Relaxed structures from a DFT study of an O vacancy near the interface of Hf0.5Zr0.5O2/SiO2 on Si(001)

They can include metastable forms and reference structures, such as a clean host or a free molecule. Learned potentials proposed many of the starting structures, and made any amorphous part.

A periodic cell (H8Hf34O259Si244Zr32, charge +1, net moment 1 μB), relaxed in HSE06:
577
Lattice="10.8885 10.8885 0 -10.8885 10.8885 0 1.0861 -0.355 38.0228" pbc="T T T"
O -8.03 13.614 0.15
O 2.856 13.609 0.138
O -2.562 8.102 0.22
O -2.563 18.995 0.198
Si -1.422 9.257 0.293
Si -6.856 14.74 0.297
Si 4.032 14.733 0.293
Si -1.422 20.15 0.264
Si 1.603 1.725 0.428
Si 2.018 7.054 0.382
Si -6.776 9.385 0.434
Si 4.114 9.389 0.435
Si 1.604 12.603 0.409
Si 2.013 17.94 0.39
Si -3.677 6.961 0.521
Si -3.675 17.852 0.496
Si -1.708 3.568 0.622
Si -3.379 12.683 0.6
Si 7.51 12.675 0.584
Si -1.706 14.458 0.623
Si 0.254 8.142 1.561
Si -8.051 10.942 1.627
Si 2.837 10.942 1.629
Si 0.249 19.039 1.552
Si 3.031 5.461 1.727
Si 5.645 8.188 1.746
Si -2.404 10.901 1.733
Si 8.49 10.899 1.72
Si -5.215 13.674 1.672
Si 5.676 13.666 1.664
Si 3.033 16.345 1.726
Si -2.566 5.378 1.819
Si -5.248 8.19 1.756
Si 0.112 13.644 1.846
Si -2.568 16.274 1.806
Si 0.107 2.763 1.857
Si -1.093 6.792 3.01
Si -9.356 9.538 3.002
Si 1.535 9.536 3.007
Si 7.039 9.569 3.05
Si -6.614 12.27 2.987
Si 4.276 12.269 2.986
Si -1.095 17.686 3.001
Si 1.561 4.161 3.073
Si -6.542 6.799 3.133
Si 4.349 6.804 3.131
Si -3.853 9.569 3.059
Si 1.564 15.042 3.069
Si -1.099 1.293 3.194
Si -3.961 4.104 3.165
Si -1.095 12.184 3.196
Si -3.959 15.002 3.164
Si -2.534 2.709 4.44
Si -7.972 8.195 4.386
Si -2.477 8.167 4.378
Si 2.92 8.195 4.391
Si -5.255 10.921 4.389
Si 5.638 10.919 4.387
Si -7.957 13.634 4.381
Si -2.532 13.602 4.437
Si 2.935 13.633 4.384
Si 0.22 16.38 4.441
Si -2.476 19.058 4.375
Si -5.238 5.47 4.542
Si 0.221 5.491 4.45
Si -10.624 10.842 4.497
Si 0.263 10.841 4.501
Si -5.239 16.362 4.541
Si -1.153 4.096 5.777
Si 4.255 4.089 5.803
Si -3.826 6.841 5.809
Si 7.063 6.844 5.806
Si 1.574 6.851 5.785
Si -1.148 9.504 5.799
Si -6.601 9.55 5.762
Si 4.292 9.551 5.764
Si -9.279 12.268 5.79
Si -3.902 12.26 5.779
Si 1.612 12.267 5.792
Si 6.988 12.257 5.783
Si -1.152 14.988 5.772
Si 4.257 14.977 5.808
Si 1.573 17.742 5.779
Si -1.145 20.395 5.795
Si 0.219 2.737 7.135
Si 2.917 5.481 7.138
Si -5.224 8.202 7.138
Si 5.67 8.202 7.14
Si -2.523 10.896 7.113
Si 8.374 10.897 7.115
Si -5.248 13.626 7.137
Si 0.218 13.628 7.131
Si 5.646 13.627 7.143
Si 2.917 16.375 7.135
Si -2.489 5.457 7.168
Si 0.212 8.166 7.167
Si -7.932 10.916 7.161
Si 2.96 10.916 7.163
Si -2.49 16.348 7.165
Si 0.215 19.059 7.164
Si -1.166 1.376 8.48
Si -3.882 4.095 8.503
Si 1.567 4.125 8.491
Si -6.59 6.825 8.493
Si -1.141 6.819 8.54
Si 4.3 6.822 8.49
Si -9.313 9.545 8.501
Si 1.577 9.539 8.497
Si -3.862 9.561 8.501
Si 7.039 9.559 8.499
Si -6.571 12.278 8.523
Si -1.17 12.264 8.471
Si 4.321 12.28 8.526
Si -3.889 14.983 8.492
Si 1.564 15.021 8.485
Si -1.138 17.711 8.533
Si 2.959 2.795 9.839
Si 0.172 10.882 9.82
Si 11.065 10.887 9.834
Si -2.543 13.61 9.847
Si 2.958 13.696 9.831
Si -2.528 2.727 9.862
Si -5.234 5.465 9.863
Si 0.22 5.456 9.886
Si 5.653 5.46 9.86
Si -7.931 8.2 9.861
Si -2.522 8.194 9.876
Si 2.96 8.194 9.858
Si 8.378 8.194 9.878
Si -5.195 10.926 9.873
Si 5.709 10.927 9.865
Si 0.217 16.351 9.882
Si 1.568 1.397 11.083
Si 1.564 12.289 11.054
Si -1.189 4.108 11.205
Si -3.901 6.841 11.224
Si 1.593 6.835 11.219
Si 6.996 6.833 11.212
Si 4.373 9.547 11.189
Si -6.533 9.553 11.21
Si -1.209 14.996 11.178
Si 1.589 17.732 11.219
Si 4.321 4.12 11.27
Si -1.182 9.558 11.257
Si 9.714 9.557 11.268
Si -3.862 12.264 11.286
Si 7.035 12.265 11.286
Si 4.318 15.018 11.269
Si 0.192 2.682 12.448
Si -7.922 10.991 12.419
Si 2.989 11.005 12.369
Si 0.163 13.563 12.402
Si -2.538 5.499 12.573
Si 2.975 5.531 12.608
Si -5.208 8.2 12.648
Si 0.223 8.196 12.566
Si 5.698 8.194 12.63
Si 5.682 13.642 12.649
Si -2.545 16.372 12.568
Si 2.97 16.433 12.608
Si 0.227 19.083 12.585
Si -2.557 10.867 12.693
Si 8.34 10.873 12.699
Si -5.206 13.639 12.66
Si 1.546 4.072 13.735
Si 1.688 9.636 13.693
Si 1.515 14.952 13.668
Si -9.223 9.626 13.77
Si -1.151 6.857 13.94
Si -6.606 12.231 13.934
Si -1.107 12.244 13.907
Si 4.281 12.229 13.916
Si 9.793 12.239 13.929
Si -1.159 17.727 13.927
Si -3.872 4.155 14.004
Si 4.276 6.927 14.045
Si -3.867 15.035 14.022
Si -6.645 6.953 14.073
Si 7.012 9.501 14.149
Si -3.878 9.504 14.16
Si 2.607 13.439 15.027
Si 0.048 16.086 15.048
Si 2.635 2.542 15.094
Si 0.045 5.216 15.074
Si 0.571 11.104 15.099
Si 0.559 0.217 15.181
Si -2.162 3.008 15.166
Si 3.289 8.79 15.162
Si -5.778 10.438 15.236
Si 5.097 10.423 15.213
Si -2.16 13.883 15.19
Si -5.024 5.79 15.305
Si 5.875 5.78 15.336
Si -7.603 8.827 15.254
Si -2.643 7.876 15.491
Si 8.248 7.872 15.469
O 1.567 1.423 15.608
O 1.566 12.306 15.591
O -1.056 4.124 15.667
O -1.039 14.993 15.666
O -3.818 6.786 15.762
O 7.073 6.792 15.786
H 0.846 16.707 16.128
H 0.801 5.842 16.181
O 3.022 14.331 16.327
O 3.064 3.305 16.464
O 0.28 10.223 16.457
O -2.725 13.135 16.531
O 8.161 13.133 16.496
O 2.479 8.639 16.612
H 5.362 10.84 16.62
H -5.494 10.869 16.636
O 0.324 21.204 16.603
O -8.358 8.77 16.747
O 5.164 16.292 16.724
O 5.177 5.382 16.754
O -2.014 8.114 17.008
O -1.961 19.031 16.953
Si 1.266 9.357 17.424
Si 1.3 20.338 17.584
Si 2.59 14.35 17.88
Si 2.58 3.423 17.999
Si -2.997 13.639 18.041
Si 7.878 13.627 18.002
O -4.419 14.411 18.02
O 6.481 14.437 17.971
O -0.822 16.872 17.997
O 1.068 4.057 18.08
O -0.889 5.961 18.09
O 1.085 14.953 18.077
Si 5.333 15.557 18.135
Si 5.328 4.656 18.178
Si -1.097 7.558 18.234
O 0.353 8.259 18.171
Si -1.076 18.458 18.195
O 0.358 19.197 18.236
O 2.653 12.831 18.39
O -1.656 3.502 18.498
O 1.919 10.305 18.55
O -1.649 14.441 18.487
O 3.832 15.123 18.607
Si -0.372 15.451 18.637
O 2.59 1.979 18.698
O 3.826 4.245 18.663
Si -0.389 4.525 18.666
O -8.968 10.345 18.787
O 7.529 12.373 18.933
O -3.267 12.407 19.026
O -4.944 5.608 19.307
Si 2.048 11.698 19.332
O 5.939 5.594 19.354
Si -8.887 11.719 19.649
O -1.839 18.68 19.639
O -1.764 7.888 19.712
O 0.577 12.248 19.798
O 0.489 1.31 20.047
O -4.136 10.131 20.025
O 6.614 10.15 20.044
O -0.174 15.662 20.224
O -0.155 4.7 20.252
Si -3.256 11.478 20.329
Si 7.475 11.507 20.272
O -1.665 11.161 20.591
O 9.032 11.203 20.634
O 2.97 11.494 20.634
Si -4.51 5.253 20.827
Si -4.527 16.127 20.877
O -8.022 11.564 21.002
O -3.056 4.635 21.139
Si -0.366 11.974 21.06
O -3.079 15.463 21.138
Si -0.573 1.074 21.213
Si -1.626 18.913 21.233
Si -1.67 8.087 21.318
Hf -4.887 8.866 21.31
Hf 6.033 8.819 21.36
O 5.286 15.086 21.441
O -4.547 6.729 21.519
O -5.647 15.128 21.522
O 6.376 6.715 21.572
O 6.914 12.276 21.586
O -0.447 19.873 21.591
O 4.156 8.338 21.748
O -3.762 12.143 21.698
O 3.271 16.706 21.68
O 3.246 5.881 21.767
Zr -1.179 15.412 21.828
Zr -1.152 4.531 21.871
O -0.602 9.091 21.875
O -0.777 13.313 21.947
O -6.722 8.291 21.998
O 2.817 14.085 21.991
O -0.95 2.446 22.083
O -1.529 6.658 22.118
O -3.063 8.602 22.086
O 7.931 8.579 22.056
Si 3.862 15.277 22.139
O -1.511 17.509 22.101
O 1.593 7.849 22.208
O 0.553 11.295 22.243
O 1.58 18.625 22.221
O 2.833 3.26 22.334
Si 3.87 4.49 22.307
Si 3.075 7.351 22.407
Si 3.037 18.107 22.431
O 10.942 11.196 22.493
Hf 2.854 12.031 22.502
O -5.464 10.311 22.605
O 5.743 10.123 22.847
Hf -7.752 12.014 22.92
O 0.391 4.855 23.239
Zr 0.776 9.339 23.225
O 0.382 15.713 23.206
Zr 0.704 20.148 23.19
O 2.743 10.111 23.335
Zr -3.319 6.694 23.364
Zr 7.613 6.756 23.396
O -8.299 10.018 23.389
Hf 6.552 11.911 23.468
O 4.609 12.532 23.543
Hf -4.341 11.809 23.574
O -5.989 12.89 23.625
O 1.532 1.87 23.814
O -4.456 5.066 23.803
O 1.587 12.874 23.795
O 3.834 15.416 23.818
O -4.433 16.037 23.818
O 3.813 4.768 23.947
O -2.046 4.945 23.97
Hf -0.436 12.578 24
O -2.482 12.967 24.043
O -2.044 15.835 23.984
Hf -0.484 1.568 24.109
O 3.404 7.44 24.093
O -5.02 7.618 24.145
O 3.358 18.045 24.094
O 5.955 7.763 24.242
Zr -6.423 9.219 24.156
Hf 1.862 3.881 24.278
O 8.276 12.833 24.271
Hf 1.837 14.825 24.255
Zr 4.449 9.455 24.364
O 0.615 18.73 24.732
Zr -0.444 6.104 24.784
O -2.145 7.495 24.822
O 0.618 7.935 24.772
O -0.186 10.758 24.754
Zr -0.467 16.942 24.815
O -4.643 10.171 24.906
O 10.598 10.636 24.873
O -2.092 18.391 24.873
Hf 5.079 6.041 25.045
Zr -3.397 14.591 25.02
Zr 7.492 14.638 25.037
Hf 4.998 16.788 24.996
O -7.17 11.319 25.188
O 6.194 10.77 25.275
O 0.097 3.122 25.369
O 0.1 14.013 25.355
O 1.401 5.574 25.527
O 3.63 11.101 25.46
O 1.393 16.39 25.539
O -4.32 12.578 25.606
Zr 4.423 13.057 25.632
O 5.553 14.815 25.925
O -5.289 14.966 25.887
O 2.713 3.032 25.975
O -7.201 8.778 26.046
Zr -6.291 13.134 26.046
O 2.706 13.935 25.958
Hf 2.191 7.399 26.089
Hf 2.163 18.221 26.092
O 6.799 6.15 26.343
O -4.134 6.199 26.293
O 3.82 8.768 26.282
O -2.187 9.758 26.545
O -1.13 5.983 26.645
O 3.772 6.076 26.58
O 3.789 16.919 26.573
O -1.077 16.839 26.687
Hf -2.563 7.618 26.82
O 8.538 9.758 26.768
Hf -0.273 10.483 26.834
Zr -4.022 10.628 26.769
Hf 8.337 7.535 26.874
Hf 10.466 10.406 26.901
O -2.888 14.558 26.938
O 1.45 0.763 26.965
O -3.021 3.618 26.996
O 1.351 9.16 27.016
Zr -7.873 10.454 26.962
O 1.246 19.995 26.962
O 1.564 11.679 27.098
O 9.928 12.345 27.138
O -0.884 12.371 27.112
Hf 0.925 2.682 27.227
Zr 6.651 10.467 27.203
Zr 3.14 10.437 27.283
Hf 0.961 13.601 27.264
O 4.888 12.12 27.385
O -6.078 11.542 27.455
O 6.589 8.477 27.596
O -4.299 8.788 27.625
Zr -4.361 5.018 27.933
Zr -4.385 15.658 27.874
O 1.876 6.902 28.141
O -0.942 7.89 28.097
O -5.879 14.117 28.124
O 1.927 17.771 28.125
O -0.919 18.764 28.139
O -0.511 3.908 28.274
O -3.529 11.927 28.252
O -0.491 14.783 28.302
O 2.267 3.702 28.405
O 7.27 11.956 28.427
O 2.291 14.621 28.439
Zr 3.22 5.457 28.51
Hf -2.003 13.357 28.451
Hf 8.882 13.381 28.483
O -2.874 6.207 28.607
O 4.912 14.761 28.559
Zr 3.375 16.384 28.61
O -2.891 16.97 28.619
Hf -0.949 5.84 28.828
O 5.159 6.131 28.926
O -5.678 6.479 28.897
O 5.006 9.999 28.86
O -0.358 10.344 28.917
Hf -0.949 16.71 28.863
O -8.094 9.669 28.952
O 10.602 10.305 28.983
Zr 0.695 8.52 29.127
Zr 0.834 19.377 29.072
Zr 5.632 13.045 29.178
O 2.441 9.775 29.251
Zr -5.222 12.582 29.302
Hf 5.737 8.031 29.369
O 0.896 1.849 29.465
Hf -5.08 8.362 29.483
O 0.915 12.751 29.493
O -3.622 14.287 29.459
O 7.316 14.41 29.483
O -5.448 10.453 29.812
O 3.886 12.326 29.942
O -7.152 12.337 29.953
O 0.146 6.874 30.209
O 0.203 17.79 30.206
Hf 2.365 2.899 30.313
Hf 2.38 13.794 30.322
O 2.938 5.025 30.428
O 7.331 8.257 30.392
O -1.657 12.742 30.35
O 9.252 12.771 30.373
O -3.496 8.179 30.506
O 2.939 15.939 30.483
Hf -7.311 10.323 30.617
Hf 3.681 10.333 30.57
Zr -0.042 11.359 30.68
Zr 10.876 11.356 30.69
O -1.338 4.648 30.832
O -1.342 15.527 30.829
O -6.467 8.455 30.979
O 4.557 8.528 30.963
O 0.585 9.326 31.044
O 0.939 20.229 30.984
O -5.068 13.393 31.321
O 5.851 13.452 31.315
Zr -2.986 14.116 31.48
Zr 7.925 14.143 31.519
O 2.035 11.702 31.623
O 1.979 0.841 31.696
O 1.061 3.662 31.73
O 1.064 14.559 31.725
Si -0.301 4.468 32.046
Si 7.702 8.431 31.953
Si -0.306 15.361 32.047
Si -3.18 8.389 32.072
O 3.49 3.339 32.175
O -3.789 4.96 32.196
O 3.49 14.204 32.186
O -3.799 15.826 32.15
Hf 0.279 18.727 32.228
O -1.713 18.786 32.191
O 2.424 7.201 32.291
Hf 0.213 7.81 32.297
O 7.439 9.977 32.341
O 2.406 18.071 32.348
O -1.76 7.753 32.373
O -3.35 9.95 32.406
O 9.858 10.995 32.385
O -0.983 11.118 32.444
Zr 2.524 5.162 32.543
Si -6.055 13.467 32.617
Si 4.854 13.471 32.607
Zr 2.517 16.047 32.576
O 0.364 5.766 32.723
O 3.235 9.816 32.705
O -3.128 12.597 32.721
O 7.777 12.594 32.722
O 0.337 16.678 32.708
O 6.541 7.595 32.811
O -7.671 9.822 32.785
O -4.411 7.612 32.891
O 4.328 11.957 32.935
O 4.768 5.959 33.028
Hf -6.818 7.936 33.048
Hf 4.074 7.93 33.035
Si 8.379 11.133 33.013
Si -2.473 11.165 33.048
Si 2.8 11.346 33.037
O -6.608 11.983 32.996
Si -8.12 11.349 33.094
O 4.743 16.823 33.059
O -1.113 3.567 33.158
Si -4.503 5.95 33.219
Si 6.417 5.953 33.174
O -1.104 14.453 33.16
O -5.457 14.199 33.942
O 5.449 14.184 33.941
O 0.286 8.71 34.046
O 0.293 19.589 34.008
O 1.973 11.661 34.348
O 1.937 0.771 34.404
O 2.473 5.241 34.491
O 2.443 16.106 34.524
O -3.7 5.85 34.629
O 8.213 10.931 34.627
O -3.673 16.732 34.585
O -2.658 10.965 34.658
Si -0.898 3.415 34.823
Si -0.888 14.305 34.821
O 3.427 7.647 34.881
O 3.428 18.515 34.903
O 0.631 2.873 35.163
O 0.636 13.736 35.153
O -2.086 13.386 35.346
O 8.808 13.354 35.327
O -1.613 18.338 35.324
O 3.484 2.54 35.419
O -1.265 4.883 35.372
O -1.612 7.441 35.369
O 3.498 13.411 35.401
O -1.238 15.782 35.364
Si 1.964 1.942 35.539
Si 2.469 6.482 35.53
Si -0.13 8.132 35.488
Si 1.976 12.811 35.512
Si -5.78 13.692 35.477
Si 5.119 13.675 35.474
Si 2.457 17.364 35.544
Si -0.128 19.027 35.452
Si -2.397 6.044 35.593
O -4.69 12.476 35.629
O 6.203 12.453 35.62
Si -2.381 16.936 35.564
Si -3.083 12.142 35.677
Si 7.809 12.112 35.657
O 0.96 6.986 35.817
O 0.951 17.885 35.819
O -0.07 9.214 36.718
O -5.458 14.703 36.713
O 5.44 14.687 36.708
O -0.082 20.112 36.686
O 1.882 1.253 36.999
O 2.904 5.921 36.985
O 1.9 12.114 36.969
O 2.882 16.801 37.002
O -3.008 5.979 37.09
O -3.003 16.878 37.059
H -5.045 9.6 37.243
H 5.843 9.608 37.245
O -2.737 11.692 37.173
O 8.162 11.671 37.156
H -0.154 3.638 37.309
H -0.156 14.515 37.305
O -6.777 7.902 37.983
O 4.111 7.91 37.978
